Simulation summary

* CHOH on O-precovered Mo(110) (6.2 O/nm²), in-plane cell area 1.12 nm²: rev-vdW-DF2 total net Bader charge summed over the adsorbate atoms -0.71 e, change in surface work function after adsorption -0.48 eV, top harmonic vibrational frequency of the adsorbed species 3463 cm-1